Computed values

compound, system, functional, remark, result
the aqueous oxidation of the Si-Si bond of Si(SiH3)(PH2)(OH)-SiH3 (a cluster model of silicon with phosphorus) by HO2⁻, "3 further explicit waters, etchant at 1 mol/L, multistep oxidation", ωB97M-V/C-PCM//B3LYP-D4, this method missed its lab check, "ΔG_RC relative to isolated reactants (T = 25 °C) -19.7 kJ mol⁻¹; ΔG_TS1 relative to the sum of the isolated reactants (Si–O bond making, T = 25 °C) 12.9 kJ mol⁻¹; Gibbs energy of the addition intermediate at 25 °C measured from the isolated reactants -13.5 kJ mol⁻¹; G_rel of TS2 (Si–O formation + Si–Si scission + O–O scission + H transfer, 25 °C, zero at isolated reactants) 11.1 kJ mol⁻¹; ΔG_PC relative to isolated reactants (T = 25 °C) -547.9 kJ mol⁻¹"
aqueous cleavage of the Al-O bond of [Al(OH)3-OSi(OH)3]⁻ (a cluster model of a silicate of Al) by acid hydrolysis with H3O⁺, "reactants plus 3 explicit H2O, etchant conc. 1 M, hydrolysis route", r²SCAN-D4/SMD//B3LYP-D4, "this method missed its lab check; includes the metal's uptake of water; the metal may hold too few waters; forms with a further bridge, which can be much lower, were left out", "ΔG_RC relative to isolated reactants (T = 25 °C) -28.8 kJ mol⁻¹; transition-state Gibbs energy with respect to the separated reactants (Al–O scission, 25 °C) 15.1 kJ mol⁻¹; ΔG_PC relative to isolated reactants (T = 25 °C) -8.2 kJ mol⁻¹"
the aqueous cleavage of the Si-O bond of SiF3-OSO2OH (a cluster model of SiO2 in sulfuric acid) by F⁻, "3 further explicit waters, etchant at 1 mol/L, associative path", LC-ωPBE-D3(BJ)/SMD//B3LYP-D4, this method missed its lab check, "ΔG_RC relative to isolated reactants (T = 25 °C) -72.7 kJ mol⁻¹; ΔG‡(TS1) vs. separated reactants (Si–F formation + H transfer, 25 °C) -65.1 kJ mol⁻¹; Gibbs free energy of the first intermediate (adduct) relative to the separated reactants at 25 °C -118.2 kJ mol⁻¹; Gibbs energy change from the separated reactants to transition state 2 (formation of the Si–O bond accompanied by hydrogen transfer) at 25 °C -97.5 kJ mol⁻¹; ΔG(IM2) relative to isolated reactants (adduct, T = 25 °C) -128.4 kJ mol⁻¹; Gibbs energy of the third reaction intermediate (adduct) minus the summed Gibbs energies of the individual reactants at 25 °C -108.2 kJ mol⁻¹"
the aqueous oxidation of the Si-Si bond of Si(SiH3)2(OH)-SiH3 (a cluster model of silicon) by H2O2 with H3O⁺, "3 further explicit waters, etchant at 1 mol/L, its parts already together, one-step oxidation", ωB97M-V/SMD//B3LYP-D4, this method missed its lab check, "ΔG_RC relative to isolated reactants (T = 25 °C) 17.0 kJ mol⁻¹; Gibbs energy of the transition state relative to the separated reactants (2 Si-O bonds form, Si-Si breaks, O-O breaks and 3 H transfers, 25 °C) 118.5 kJ/mol; ΔG_PC relative to isolated reactants (T = 25 °C) -511.8 kJ mol⁻¹"
Ga–N bond-breaking reaction of the GaN model cluster Ga(OH)2(H2O)-NHGa(OH)2(H2O) with AcOH in water, "with 3 extra explicit water molecules and 1 M etchant, route where the new group first attaches to the metal", PBE0-D3(BJ)/SMD//B3LYP-D4, "this method missed its lab check; includes the metal's uptake of water; the metal may hold too few waters; forms with a further bridge, which can be much lower, were left out", "ΔG_RC relative to isolated reactants (T = 25 °C) -13.2 kJ mol⁻¹; ΔG‡(TS1) vs. separated reactants (Ga–O formation + H transfer, 25 °C) 7.4 kJ mol⁻¹; Gibbs free energy of the intermediate (bond intact, new non-water ligand on the metal) relative to the separated reactants at 25 °C -11.1 kJ mol⁻¹; Gibbs energy at 25 °C of the second transition state, where the gallium–nitrogen bond breaks, referenced to infinitely separated reactants 30.6 kJ mol⁻¹; ΔG_PC relative to isolated reactants (T = 25 °C) -35.5 kJ mol⁻¹"
Si-O bond breaking by aqueous N(CH3)4⁺ OH⁻ etchant in the Si(OSiH3)2(CH3)-OSiH3 cluster model of low-k carbon-doped oxide, "3 additional explicit water molecules, 1 M preassociated etchant, associative pathway", ωB97M-V/C-PCM//B3LYP-D4, this method missed its lab check, "ΔG_RC relative to isolated reactants (T = 25 °C) 38.4 kJ mol⁻¹; ΔG_TS1 relative to the sum of the isolated reactants (Si–O bond making, T = 25 °C) 51.6 kJ mol⁻¹; Gibbs energy of the addition intermediate at 25 °C measured from the isolated reactants 9.9 kJ mol⁻¹; Gibbs energy at 25 °C of the second transition state, where the silicon–oxygen bond breaks, referenced to infinitely separated reactants 29.2 kJ mol⁻¹; ΔG_PC relative to isolated reactants (T = 25 °C) -17.7 kJ mol⁻¹"
the aqueous oxidation of the Ge-H bond of Ge(SiH3)3-H (a cluster model of SiGe) by HO2⁻, "3 further explicit waters, etchant at 1 mol/L, one-step oxidation", LC-ωPBE-D3(BJ)/SMD//B3LYP-D4, this method missed its lab check, "ΔG_RC relative to isolated reactants (T = 25 °C) 27.3 kJ mol⁻¹; Gibbs energy of activation Δ‡G at 25 °C referenced to the separated reactants (Ge–O and H–O bond making, Ge–H and O–O bond breaking) 150.6 kJ mol⁻¹; ΔG_PC relative to isolated reactants (T = 25 °C) -328.7 kJ mol⁻¹"
aqueous cleavage of the Si-Si bond of Si(OSiH3)(SiH3)2-SiH3 (a cluster model of silicon under its native oxide) by F⁻, "associative pathway, 3 additional explicit waters, etchant concentration 1 mol/L", LC-ωPBE-D3(BJ)/SMD//B3LYP-D4, this method missed its lab check, "ΔG_RC relative to isolated reactants (T = 25 °C) 31.9 kJ mol⁻¹; ΔG_TS1 relative to the sum of the isolated reactants (Si–F bond making, T = 25 °C) 61.8 kJ mol⁻¹; Gibbs free energy of the first intermediate (adduct) relative to the separated reactants at 25 °C 45.2 kJ mol⁻¹; free energy of intermediate 2, with the bond cleaved and a new group on the centre, relative to the isolated reactants at 25 °C 88.3 kJ mol⁻¹; G(TS3, 2 H transfers) − ΣG(isolated reactants) at 25 °C 108.9 kJ mol⁻¹; ΔG_PC relative to isolated reactants (T = 25 °C) -39.2 kJ mol⁻¹"
"the aqueous cleavage of the Si-O bond of Si(OH)-O at a corner of the prism Si6O9, on the edge between its two triangles, whose other corners bear H (a cluster model of SiO2) by HF2⁻", "3 further explicit waters, etchant at 1 mol/L, associative path", ωB97M-V/SMD//B3LYP-D4, this method missed its lab check, "ΔG_RC relative to isolated reactants (T = 25 °C) 14.9 kJ mol⁻¹; ΔG_TS1 relative to the sum of the isolated reactants (Si–F bond making, T = 25 °C) 37.5 kJ mol⁻¹; Gibbs free energy of the first intermediate (adduct) relative to the separated reactants at 25 °C 19.0 kJ mol⁻¹; Gibbs energy change from the separated reactants to transition state 2 (formation of the Si–F bond accompanied by hydrogen transfer) at 25 °C 52.6 kJ mol⁻¹; ΔG(IM2) relative to isolated reactants (adduct, T = 25 °C) 46.5 kJ mol⁻¹; ΔG_PC relative to isolated reactants (T = 25 °C) 7.7 kJ mol⁻¹"
the aqueous cleavage of the Si-N bond of Si(OH)3-NHSiH3 (a cluster model of silicon nitride) by HF2⁻, "3 further explicit waters, etchant at 1 mol/L, associative path", DLPNO-CCSD(T)/CBS//B3LYP-D4 plus ωB97M-V/SMD solvation, this method missed its lab check, "ΔG_RC relative to isolated reactants (T = 25 °C) 12.6 kJ mol⁻¹; ΔG‡(TS1) vs. separated reactants (Si–F formation + H transfer, 25 °C) 55.0 kJ mol⁻¹; Gibbs free energy of the first intermediate (adduct) relative to the separated reactants at 25 °C 31.4 kJ mol⁻¹; Gibbs free energy of TS2 (2 H transfers) relative to the separated reactants at 25 °C 64.3 kJ mol⁻¹; ΔG(IM2) relative to isolated reactants (adduct, T = 25 °C) -2.6 kJ mol⁻¹; ΔG(TS3, Si–N cleavage) vs. separated reactants at 25 °C 6.0 kJ mol⁻¹"
aqueous cleavage of the Si-Si bond of SiH2(OH)-SiH2BH3⁻ (a cluster model of boron-doped silicon) by F⁻, "associative pathway, 3 additional explicit waters, etchant concentration 1 mol/L", LC-ωPBE-D3(BJ)/SMD//B3LYP-D4, this method missed its lab check; continuum solvation is poor at so high a charge, "ΔG_RC relative to isolated reactants (T = 25 °C) 34.6 kJ mol⁻¹; ΔG_TS1 relative to the sum of the isolated reactants (Si–F bond making, T = 25 °C) 79.9 kJ mol⁻¹; Gibbs energy of the addition intermediate at 25 °C measured from the isolated reactants 59.7 kJ mol⁻¹; relative Gibbs energy of TS2 at 25 °C (Si-Si bond cleavage and 2 H transfers, separated reactants = 0) 147.4 kJ mol⁻¹; ΔG_PC relative to isolated reactants (T = 25 °C) -46.3 kJ mol⁻¹"
the aqueous cleavage of the Si-Si bond of SiHF2-SiH3 (a cluster model of silicon) by water, "3 further explicit waters, in pure water, associative path", ωB97M-V/C-PCM//B3LYP-D4, this method missed its lab check, "ΔG_RC relative to isolated reactants (T = 25 °C) 18.9 kJ mol⁻¹; ΔG‡(TS1) relative to separated reactants (Si–O formation + 2 H transfers, 25 °C) 60.3 kJ mol⁻¹; Gibbs energy of the addition intermediate at 25 °C measured from the isolated reactants 37.8 kJ mol⁻¹; relative Gibbs energy of TS2 at 25 °C (Si-Si bond cleavage and 3 H transfers, separated reactants = 0) 97.3 kJ mol⁻¹; ΔG_PC relative to isolated reactants (T = 25 °C) -108.0 kJ mol⁻¹"
aqueous cleavage of the Si-O bond of Si(C2H5)(OH)2-OSiH3 (a cluster model of a low-k film or a silane's monolayer) by F⁻, "associative pathway, 3 additional explicit waters, etchant concentration 1 mol/L", PBE0-D3(BJ)/SMD//B3LYP-D4, this method missed its lab check, "ΔG_RC relative to isolated reactants (T = 25 °C) 20.2 kJ mol⁻¹; ΔG_TS1 relative to the sum of the isolated reactants (Si–F bond making, T = 25 °C) 65.1 kJ mol⁻¹; Gibbs energy of the addition intermediate at 25 °C measured from the isolated reactants 53.4 kJ mol⁻¹; Gibbs energy at 25 °C of the second transition state, where the silicon–oxygen bond breaks, referenced to infinitely separated reactants 72.3 kJ mol⁻¹; ΔG_PC relative to isolated reactants (T = 25 °C) 29.7 kJ mol⁻¹"
"Ge(SiH3)(OH)2–SiH3 + H2O (aqueous Ge–Si cleavage, SiGe cluster model)", "+3 explicit H2O, pure H2O, associative", DLPNO-CCSD(T)/CBS//B3LYP-D4 plus ωB97M-V/SMD solvation, this method missed its lab check, "ΔG_RC relative to isolated reactants (T = 25 °C) 11.1 kJ mol⁻¹; Gibbs free energy of the first intermediate (adduct) relative to the separated reactants at 25 °C 120.4 kJ mol⁻¹; Gibbs energy at 25 °C of the second transition state, where the germanium–silicon bond breaks, referenced to infinitely separated reactants 174.9 kJ mol⁻¹; free energy of intermediate 2, with the bond cleaved and a new group on the centre, relative to the isolated reactants at 25 °C 164.6 kJ mol⁻¹; ΔG_PC relative to isolated reactants (T = 25 °C) -6.9 kJ mol⁻¹"
oxidative attack of H2O2 on the Si–Ge bond of the Si(GeH3)2(OH)–GeH3 cluster model of SiGe in water, "explicit solvation by 3 extra waters, 1 molar etchant, oxidation in more than one elementary step", PBE0-D3(BJ)/SMD//B3LYP-D4, this method missed its lab check, "ΔG_RC relative to isolated reactants (T = 25 °C) 14.4 kJ mol⁻¹; Gibbs free energy of the first intermediate (adduct) relative to the separated reactants at 25 °C 75.8 kJ mol⁻¹; ΔG‡(TS2, H transfer) measured from the separated reactants at 25 °C 79.9 kJ mol⁻¹; ΔG(IM2) relative to isolated reactants (adduct, T = 25 °C) 71.7 kJ mol⁻¹; Gibbs energy of the third transition state relative to the separated reactants (Ge-O forms, Si-Ge breaks, O-O breaks and 3 H transfers, 25 °C) 80.4 kJ/mol; ΔG_PC relative to isolated reactants (T = 25 °C) -410.7 kJ mol⁻¹"
OH⁻ attack on a Si(OH)3-OSi(OH)3 cluster representing SiO2 with Si–O bond rupture in aqueous medium, "1 further explicit water, etchant at 1 mol/L, associative path", ωB97M-V/C-PCM//B3LYP-D4, "this method missed its lab check; with so few waters the separated reactants lie too high, so the etchant seems too reactive", "ΔG_RC relative to isolated reactants (T = 25 °C) -69.8 kJ mol⁻¹; ΔG_TS1 relative to the sum of the isolated reactants (Si–O bond making, T = 25 °C) -19.5 kJ mol⁻¹; Gibbs energy of the addition intermediate at 25 °C measured from the isolated reactants -51.2 kJ mol⁻¹; Gibbs energy at 25 °C of the second transition state, where the silicon–oxygen bond breaks, referenced to infinitely separated reactants -27.3 kJ mol⁻¹; ΔG_PC relative to isolated reactants (T = 25 °C) -55.9 kJ mol⁻¹"
cleavage of the W–O bond by H2O2 (O–O bond retained) in water for the WO2(OH)-OWO2OH cluster model of WO3, "with 3 extra explicit water molecules and 1 M etchant, route where the new group first attaches to the metal", ωB97M-V/C-PCM//B3LYP-D4, "this method missed its lab check; includes the metal's uptake of water; the metal may hold too few waters; forms with a further bridge, which can be much lower, were left out", "ΔG_RC relative to isolated reactants (T = 25 °C) -55.0 kJ mol⁻¹; ΔG_TS1 relative to the sum of the isolated reactants (W–O bond making, T = 25 °C) -15.6 kJ mol⁻¹; G_rel of the 1st intermediate (intact bond, new metal-bound group other than H2O, T = 25 °C, referenced to separated reactants) -45.0 kJ mol⁻¹; ΔG‡(TS2, H transfer) measured from the separated reactants at 25 °C 6.4 kJ mol⁻¹; relative free energy of the bond-intact second intermediate bearing a new non-aqua ligand on the metal (25 °C, sum of isolated reactants set to zero) -5.1 kJ mol⁻¹; ΔG(TS3, W–O cleavage) vs. separated reactants at 25 °C 23.8 kJ mol⁻¹"
"Ga(OH)2(H2O)–PH2 + H2O (aqueous Ga–P cleavage, GaP cluster model)", "hydrolysis pathway, in pure water, 2 extra water molecules treated explicitly", ωB97M-V/C-PCM//B3LYP-D4, this method missed its lab check; includes the metal's uptake of water; the metal may hold too few waters, ΔG_RC relative to isolated reactants (T = 25 °C) -13.5 kJ mol⁻¹; Gibbs free energy of the first transition state (H transfer) relative to the separated reactants at 25 °C 59.5 kJ mol⁻¹; free-energy change at 25 °C from the separated reactants to the intermediate with the bond unbroken and no new group besides water on the metal 17.7 kJ mol⁻¹; ΔG_PC relative to isolated reactants (T = 25 °C) -12.1 kJ mol⁻¹
Si–N bond-breaking reaction between OH⁻ and Si(OH)2-NH in the Si3N4 model ring Si(OH)2NH(SiH2NH)2 under aqueous conditions, "associative pathway, 3 additional explicit waters, etchant concentration 1 mol/L", LC-ωPBE-D3(BJ)/SMD//B3LYP-D4, this method missed its lab check, "ΔG_RC relative to isolated reactants (T = 25 °C) 3.6 kJ mol⁻¹; ΔG_TS1 relative to the sum of the isolated reactants (Si–O bond making, T = 25 °C) 52.4 kJ mol⁻¹; Gibbs energy of the addition intermediate at 25 °C measured from the isolated reactants 35.4 kJ mol⁻¹; Gibbs free energy of TS2 (Si–N bond cleavage with 2 H transfers) relative to the separated reactants at 25 °C 56.2 kJ mol⁻¹; ΔG_PC relative to isolated reactants (T = 25 °C) -42.6 kJ mol⁻¹"
aqueous-phase hydrolysis of the Si-O linkage by H3O⁺ in the SiF3-OSiF3 cluster representing SiO2, "associative pathway, 3 additional explicit waters, etchant concentration 1 mol/L", ωB97M-V/SMD//B3LYP-D4, "this method missed its lab check; probably too high, as the hydronium must stay beside the bond", "ΔG_RC relative to isolated reactants (T = 25 °C) 36.9 kJ mol⁻¹; Gibbs free energy of the first intermediate (adduct) relative to the separated reactants at 25 °C 42.5 kJ mol⁻¹; ΔG‡(TS2, H transfer) measured from the separated reactants at 25 °C 55.8 kJ mol⁻¹; ΔG(IM2) relative to isolated reactants (adduct, T = 25 °C) 46.4 kJ mol⁻¹; relative Gibbs energy of TS3 (Si-O scission and H transfer, 25 °C, separated reactants = 0) 66.4 kJ mol⁻¹; ΔG_PC relative to isolated reactants (T = 25 °C) 44.6 kJ mol⁻¹"
the aqueous cleavage of the Si-O bond of SiF3-OB(OH)2 (a cluster model of borosilicate glass) by water, "3 further explicit waters, in pure water, associative path", LC-ωPBE-D3(BJ)/SMD//B3LYP-D4, this method missed its lab check, "ΔG_RC relative to isolated reactants (T = 25 °C) 13.9 kJ mol⁻¹; ΔG_TS1 relative to the sum of the isolated reactants (Si–O bond making, T = 25 °C) 30.9 kJ mol⁻¹; Gibbs free energy of the first intermediate (adduct) relative to the separated reactants at 25 °C 5.5 kJ mol⁻¹; ΔG(IM2) relative to isolated reactants (adduct, T = 25 °C) 1.8 kJ mol⁻¹; Gibbs energy ΔG of transition state 3 (hydrogen transfer step) with respect to infinitely separated reactants at 25 °C 17.1 kJ mol⁻¹; Gibbs energy of the third reaction intermediate (adduct) minus the summed Gibbs energies of the individual reactants at 25 °C 18.2 kJ mol⁻¹"
aqueous cleavage of the Si-Ge bond of Si(OSiH3)(GeH3)2-GeH3 (a cluster model of SiGe under its native oxide) by HF, "associative pathway, 3 additional explicit waters, etchant concentration 1 mol/L", ωB97M-V/SMD//B3LYP-D4, this method missed its lab check, "ΔG_RC relative to isolated reactants (T = 25 °C) 28.6 kJ mol⁻¹; ΔG‡(TS1) relative to separated reactants (Si–F formation + 2 H transfers, 25 °C) 62.9 kJ mol⁻¹; Gibbs energy of the addition intermediate at 25 °C measured from the isolated reactants 61.2 kJ mol⁻¹; Gibbs energy of the Si–Ge cleavage/H-transfer transition state TS2 at 25 °C relative to the reactants at infinite separation 75.6 kJ mol⁻¹; ΔG_PC relative to isolated reactants (T = 25 °C) -56.7 kJ mol⁻¹"
the aqueous cleavage of the Si-H bond of Si(SiH3)3-H (a cluster model of silicon) by HF with acetic acid, "3 further explicit waters, etchant at 1 mol/L, its parts already together, direct path with no adduct", PBE0-D3(BJ)/SMD//B3LYP-D4, this method missed its lab check, "ΔG_RC relative to isolated reactants (T = 25 °C) 25.4 kJ mol⁻¹; Gibbs energy of activation Δ‡G from separated reactants (silicon–fluorine bond formation, silicon–hydrogen bond cleavage and 5 hydrogen transfers, T = 25 °C) 89.2 kJ mol⁻¹; ΔG_PC relative to isolated reactants (T = 25 °C) -3.6 kJ mol⁻¹"
the aqueous cleavage of the Ti-O bond of TiF3-OTi(OH)3 (a cluster model of TiO2) by water, "3 further explicit waters, in pure water, hydrolysis", PBE0-D3(BJ)/SMD//B3LYP-D4, "this method missed its lab check; includes the metal's uptake of water; the metal may hold too few waters; forms with a further bridge, which can be much lower, were left out", "ΔG_RC relative to isolated reactants (T = 25 °C) -32.4 kJ mol⁻¹; transition-state Gibbs energy with respect to the separated reactants (Ti–O scission, 25 °C) 20.1 kJ mol⁻¹; ΔG_PC relative to isolated reactants (T = 25 °C) 5.8 kJ mol⁻¹"